DFT results

Ti3TaC (Pm-3m, cubic) | SevenNet-l3i5 (machine-learned potential) | formation energy -0.28 eV/atom
GaAl3N3Sb (Cm) | r2SCAN | formation energy -0.58 eV/atom
Pb2SiGeC2 (P3m1, trigonal) | LDA | formation energy 0.80 eV/atom
Ni2RhAl (P4/mmm, tetragonal) | r2SCAN-L | formation energy -0.44 eV/atom